Crystal; System; Theory; E_ZPL (electron capture, initial charge 0) [eV]; Lattice reorganization energy λ (e⁻ capture, initial q = 0) [eV]; Average vibrational quantum for electron capture by a centre of charge 0 [meV]; S (Huang–Rhys, lower bound) for e⁻ capture at q = 0; Classical energy barrier to non-radiative electron capture by the defect in charge state 0 [eV]
wurtzite CdSe; nitrogen substituting for selenium; DFT-HSE06; 1.15; 1.80; 10; 187.5; 0.06